Calculated properties

C in Fd-3m, Ag on C's site, charge 0, spin 3/2, about Td symmetry, nucleus: C with 4 C at 1.54 to 1.56 Å, 2.96 Å from the atom with the most spin, mean of 12 alike by PBEsol on HSE06 geometries => A_iso(¹³C) 3.03 MHz, ¹³C anisotropic hyperfine parameter b (A∥ = a + 2b) -0.38 MHz, net unpaired spin inside the atomic Voronoi polyhedron 0.015 electrons
V_Si near the polar-face nitrided SiO2–4H-SiC interface, 5.8 Å into the 4H-SiC from interface 1, the Si face, (0001), of 4H-SiC against nitrided SiO2, at a site bonded to 4 C by HSE06 (remark: one site in one model; the defect moves or rebonds away from this site; this method missed its lab check) => isotropic C-13 hyperfine coupling of the atom with the largest spin density, charge state +1 110.6 MHz
amorphous In-Ga-Zn-O (In:Ga:Zn = 4:1:1), In atom (with a share of the trapped electrons; neighbours O at 2.15, 2.20, 2.25 and 2.29 Å; nearest metal In at 2.90 Å; 2.04 Å from the defect) at an O vacancy holding one H (charge -1; as H on metal; the missing O was bonded to 4 In; nearest metals In at 1.6 Å, In at 2.0 Å, In at 2.3 Å, In at 2.7 Å and In at 3.8 Å) by r2SCAN (remark: a learned potential made the glass; it may ionize in a larger cell; metals trap two of the electrons, and in HSE06 such forms are almost never as stable as charge +1) => defect-induced increase in the s-electron population of the atom's sphere 0.12
the reaction CHCHCCHCHCHCCO* → CHCHCCHCHCHC* + CO* on Rh(100) by RPBE//rev-vdW-DF2 => barrier height from the adsorbed reactant to the transition state 0.65 eV
amorphous In-Zn oxide (In:Zn = 5:1), O atom (bonded to 2 In and 2 Zn; 3.54 Å from the defect) at an O vacancy with one H 3.4 Å away (charge -1; as H on metal; the missing O was bonded to 3 In and 1 Zn; the metals nearest to the vacant site are In at 1.7 Å, In at 2.0 Å, In at 2.4 Å, In at 2.5 Å and Zn at 3.7 Å) by LAK on r²SCAN geometries (remark: such values missed their lab check; a learned potential made the glass; the structure isn't a minimum in HSE06; it may ionize in a larger cell; metals trap two of the electrons, and in HSE06 such forms are almost never as stable as charge +1) => nuclear quadrupole coupling constant C_Q of ¹⁷O -1.92 MHz
lone Mo adatom on the Zn-alloyed Al(111) surface, with Zn in 25% of top-layer sites by RPBE (remark: not checked against measurements; the adatom is metastable, as it's lower once it enters or rearranges the surface; it may sink or react before it hops; the adatom is partly embedded, or the surface buckles under it; functionals disagree on its spin; the added element's arrangement is assumed) => E_a for hopping along the fast-diffusion direction 0.432 eV, E_a (exchange mechanism, adatom with surface atom) 0.009 eV
chlorinated α-Al2O3 (0001), terminal Cl at 5.1 nm⁻², bridging OH at 5.1 nm⁻², O atom (in C9H21O3Ti; bonded to C and Ti) of the adsorbed product of the step O-H* + Ti(OiPr)4 → O-Ti(OiPr)3* + iPrOH, coverage 0.73 per nm² by PBEsol ΔSCF on r²SCAN+rVV10 geometries (remark: its lab check passed, but had no case like this; the product may have lower forms) => E_B(O 1s) (adsorbate-free surface E_vac = 0, calibrated to one experimental line) 538.49 eV, O 1s binding energy shift relative to the substrate peak 0.45 eV
α-quartz GeO2, P(Ge)–Vac(O), charge -1, atom: P with 4 O at 1.48 to 1.59 Å, part of the defect by PBEsol ΔSCF on r²SCAN geometries (remark: such values missed their lab check, which had only other elements) => P 2p XPS chemical shift vs. P on the Ge site (q = +1) -2.11 eV
SiO2/GaN(1-100), Ga atom (bonded to 1 O at 1.84 Å and 2 N at 1.85 Å; 2.0 Å from the defect's centre; 1.1 Å into the GaN from the interface) at an N vacancy (charge +3; 0.6 Å into the GaN from the interface) in a stack by HSE06 ΔSCF (remark: atoms' shifts narrowly missed their lab check; one small model of the interface; includes a wider rearrangement of the stack; atoms move off their sites; not converged with the cell's size) => ΔE_B(Ga 2p) relative to the same atom in the defect-free system 2.17 eV
decomposition of adsorbed SiClOCH(CH3)2 to adsorbed CH3CH(CH3)O and adsorbed SiCl on Si/Ti-terminated Ti5Si3(0001) by rev-vdW-DF2 (remark: not checked against measurements; the program warned about an electronic state) => surface reaction energy ΔE, each adsorbate in its own cell -0.65 eV
amorphous gallium zinc oxide with an atomic Ga:Zn ratio of 2:1, O atom (bonded to 2 Ga and 1 Zn at 1.83 to 1.90 Å), defect-free, quenched sample 4 by LAK on r²SCAN geometries (remark: such values missed their lab check; a learned potential made the glass) => nuclear quadrupole coupling constant C_Q of ¹⁷O 4.50 MHz
BaF2 in Fm-3m, fluorite-type structure, in shear on (001) along [110], other stresses relaxed by r2SCAN => F–F distance for the most elongated F–F neighbor pair under 17.5% shear strain 3.275 Å, F–F distance for the most elongated F–F neighbor pair under 21% shear strain 3.363 Å
O-capped TiN(111), 1 ML O at next-layer N sites, H on one O in three, band of the symmetric C-H stretch of CH3 bonded to Si (3 modes per cell) at the reacting site after the step O-H* + SiMe3(NMe2) → O-SiMe3* + HNMe2, 0.9 nm² cell by r²SCAN+rVV10 (remark: such values missed their lab check in r2SCAN+rVV10; an idealized termination; the product may have lower forms) => harmonic wavenumber of the lowest mode in the band 3010 cm-1, harmonic vibrational frequency of the band's highest mode 3018 cm-1
SiH3Cl* → SiH2Cl* + H* on F-precovered, Si-terminated tetragonal WSi2(112) (12.1 F/nm²), 1.24 nm² cell by r²SCAN+rVV10//rev-vdW-DF2 (remark: not checked against measurements; the surface itself rearranges; an adsorbed state may be short-lived; the layer rearranges into a higher form than its reference, and a lower one may exist; the layer has a lower arrangement that the search missed; the search may have missed a lower arrangement of the layer; may include a further rebuilding of the surface) => surface reaction energy ΔE, each adsorbate in its own cell -0.54 eV
wurtzite AlN in P63mc, C on N's site next to Ge on Al's site, charge +1, spin 1/2, about Cs symmetry, nucleus: Al with 3 N at 1.86 to 1.88 Å and 1 C at 2.10 Å, 2.1 Å from the atom with the most spin by HSE06 => e²qQ/h of ²⁷Al 14.1 MHz, EFG asymmetry parameter η 0.19, net unpaired spin inside the atomic Voronoi polyhedron 0.075 electrons, N_s↑ − N_s↓ in the atom's PAW sphere 0.003 electrons, local p-channel spin population (PAW-sphere projection) 0.033 electrons, d contribution to the site's PAW-sphere spin magnetisation 0.016 electrons
wurtzite AlN with Mg and Zr substituting for 12.5% and 12.5% of all cations, respectively, and confined to every second (0001) plane, stress-free, Al36Mg6Zr6N48 cell, uniform polarization reversal through the layered hexagonal structure by r2SCAN (remark: the same calculation in r2SCAN+rVV10 missed its lab check; real films switch at far lower fields) => intrinsic E_c from the steepest slope of the path (forward) 24.3 MV/cm, E_c,int from the path's maximum slope, backward direction 23.8 MV/cm
excess Ir atom in non-crystalline Ta3N5, charge +1, Fermi level at mid-gap, mean over cells' lowest sites by HSE06 on r²SCAN geometries (remark: not checked against measurements; a learned potential made the glass) => formation energy with μ_Ir set to the energy of an isolated Ir atom -6.40 eV
amorphous Si2N2O with 1.7 NH2, 3.4 OH and 3.4 NH per nm², etch step (*NH)(*O)Si(OH)2 + H2O(g) → (*NH)Si(OH)3 + *OH (H2O breaking the Si-O back bond, with a neighbouring group of the surface as the proton's relay; once the site has reacted with 1 H2O), at the Si that starts bonded to O at 1.62, O at 1.63, O at 1.66 and N at 1.71 Å, whose 1.66 Å bond breaks, 1.18 nm² cell by rev-vdW-DF2//r²SCAN+rVV10 (remark: not checked against measurements; one patch of a glass that a learned potential made; one site of one small amorphous model; the surface is metastable, as it has a lower form) => ΔE_ads prior to reaction (< 0 when bound) -0.73 eV, reaction energy from separated reactants to product at the most favorable site found -0.22 eV
Si(111) with a monolayer of Br (one on each outermost Si atom), etch step (*Si)3SiBr + HF(g) → (*Si)2SiBrF + *SiH (HF breaking the Si-Si back bond), 1.15 nm² cell by transition-state theory on HSE06-D3(BJ)//r²SCAN+rVV10 (remark: r2SCAN+rVV10 missed its lab check on barriers; a higher saddle may lie on the way; other bonds change too) => log10 of the reaction rate per free site in s⁻¹ from the gas phase at 1 Torr and 25 °C -40.8, log10 of the reaction rate per free site in s⁻¹ from the gas phase at 1 Torr and 250 °C -22.2, log10 of the reaction rate per free site in s⁻¹ from the gas phase at 1 Torr and 600 °C -12.1, log10 of the rate constant in s⁻¹ for reaction from the adsorbed state at 25 °C -34.7, log10 of the rate constant in s⁻¹ for reaction from the adsorbed state at 250 °C -15.2
bare Ru(0001), band of the antisymmetric C-H stretch of CH3 bonded to Ru and Si (2 modes per cell) at the reacting site before the step SiMe3* → SiMe2* + Me* (earlier: SiMe3(NMe2) dissociates at its bond to NMe2), 1.0 nm² cell by r²SCAN+rVV10 (remark: not checked against measurements) => IR intensity per cell from the dynamic dipole normal to the surface 0.0 km/mol
lone W adatom on the Cu-alloyed Mo(110) surface, with Cu in 25% of top-layer sites by RPBE (remark: not checked against measurements; the added element's arrangement is assumed) => E_a for hopping along the fast-diffusion direction 1.170 eV, E_a (exchange mechanism, adatom with surface atom) 0.999 eV
amorphous SiO2 with 4.1 × 10¹⁴ Si-CH3 groups/cm², etch step (*O)2Si(CH3)2 + HF(g) + NH3(g) → (*O)2SiF(CH3) + CH4(g) + NH3(g) (HF replacing CH3, with NH3 as the proton's relay), at the Si that starts bonded to O at 1.64, O at 1.65, C at 1.84 and C at 1.85 Å, whose 1.84 Å bond breaks, 1.45 nm² cell by transition-state theory on RPBE//r²SCAN+rVV10 (remark: r2SCAN+rVV10 missed its lab check on barriers; a higher saddle may lie on the way; may include the release of crowding strain; one patch of a glass that a learned potential made; one site of one small amorphous model) => log10 of the rate constant in s⁻¹ for reaction from the adsorbed state at 25 °C -15.6, log10 of the rate constant in s⁻¹ for reaction from the adsorbed state at 250 °C -4.0, log10 of the rate constant in s⁻¹ for reaction from the adsorbed state at 600 °C 2.1
the reaction CH3CH2I* → CH3CHI* + H* on Ir(111) precovered with 11.6 F per nm², 1.03 nm² cell by rev-vdW-DF2 (remark: not checked against measurements) => surface reaction energy ΔE, each adsorbate in its own cell -0.11 eV
SiH3Cl* → SiH3* + Cl* on Co/Si-terminated CoSi(100) with 3.2 Me-amd per nm², 1.56 nm² cell, Me-amd: N,N'-dimethylacetamidinate by harmonic transition-state theory on RPBE//rev-vdW-DF2 (remark: the layer has a lower arrangement that the search missed) => common logarithm of the reaction probability per surface collision from the gas phase at 300 °C, layer blocking not included -20.2
hydroxyl-terminated hexagonal La2O3(0001) with a surface OH density of 10.0 nm⁻², reaction O-H* + SiH3(NiPr2) → O-SiH3* + HNiPr2 (first ligand exchange), 1.20 nm² cell by transition-state theory on rev-vdW-DF2//r²SCAN+rVV10 (remark: r2SCAN+rVV10 missed its lab check on barriers; a higher saddle may lie on the way) => log10 of the rate constant in s⁻¹ from the adsorbed state at 100 °C 10.8, log10 of the rate constant in s⁻¹ from the adsorbed state at 200 °C 11.2, log10 of the rate constant in s⁻¹ from the adsorbed state at 300 °C 11.5, log10 of the rate constant in s⁻¹ from the adsorbed state at 400 °C 11.7
SiHOCH(CH3)2* dissociating to CH3CH(CH3)O* + SiH* on Si/Ti-terminated C54 TiSi2(131) in the a < b < c axis convention by harmonic transition-state theory on RPBE//rev-vdW-DF2 => log10 k_f(200 °C) in s⁻¹ 11.9, log10 k_f(300 °C) in s⁻¹ 12.0, log10 k_f(400 °C) in s⁻¹ 12.1, lg(k_rev/s⁻¹) at 300 °C, site-normalised, unit coverages 7.2
Si-site N complexed with H in the vicinity of the Si(001)–HfO2 interface, 1.8 Å into the Si from interface 1, the upper (001) face of Si against HfO2 by HSE06 (remark: one site in one model; the passivant doesn't stay bonded at the defect; this method missed its lab check) => A_iso(29Si) of the atom with the highest spin population, q = +1 -232.7 MHz
protolytic elimination of CH4 from In(CH3O)2(CH3) + CH3OH to form In(CH3O)3 in the gas phase by PBE0-D3(BJ)//ωB97X-D3(BJ) => Δ_rH(298 K) -18.3 kJ/mol
amorphous indium gallium oxide with an atomic In:Ga ratio of 1:5, Ga atom (with a share of the trapped electrons; neighbours O at 1.87, 1.88 and 1.91 Å; nearest metal Ga at 2.38 Å; 4.16 Å from the defect) at interstitial H (charge -1; as a hydroxyl; nearest metals Ga at 2.6 Å, Ga at 2.6 Å, Ga at 2.8 Å, Ga at 2.8 Å and In at 3.0 Å) by LAK on r²SCAN geometries (remark: such values missed their lab check; a learned potential made the glass; the structure isn't a minimum in HSE06; metals trap two of the electrons, and in HSE06 such forms are almost never as stable as charge +1; includes a lasting rearrangement of the glass; the sign means little, as η is near 1) => ⁷¹Ga QCC (C_Q) -18.8 MHz, EFG asymmetry parameter η 0.83
amorphous gallium zinc oxide with an atomic Ga:Zn ratio of 1:1, O atom (bonded to 1 Ga and 3 Zn; 3.30 Å from the defect) at interstitial H (charge -1; as a hydroxyl; nearest metals Zn at 2.4 Å, Ga at 2.5 Å, Ga at 2.6 Å, Zn at 2.6 Å and Ga at 2.9 Å) by r2SCAN (remark: such values missed their lab check; a learned potential made the glass; metals trap two of the electrons) => nuclear quadrupole coupling constant C_Q of ¹⁷O -1.61 MHz, EFG asymmetry parameter η 0.85
ZrSi2 in Cmcm, free-standing (010) nanofilm (thickness 4.71 nm), 31 atomic layers, both faces Si-terminated and cut 2.14 Å above the next Zr layer by PBEsol on rescaled r²SCAN geometries (remark: this method missed its lab check on elements' work functions) => WF 5.30 eV
Er:ZrO2 in the antipolar Pbca phase, 6.25 cation% Er, with compensating V_O on 1.56% of O sites, clamped to the polar phase's (001) plane at +2% biaxial strain, in its own lowest orientation, one quasi-random Zr30Er2O63 cell by HSE06 on r²SCAN+rVV10 geometries (remark: not checked against measurements; 4f levels left out) => computed band gap (counting any defect levels) 4.96 eV